DFT results

NiIr2Ti3Si3 (space group P-62m, hexagonal) by DFT-r2SCAN => volume 14 Å3/atom
ordered Si1.5Ge0.5N2O (space group P1, triclinic) by DFT-r2SCAN => volume 12 Å3/atom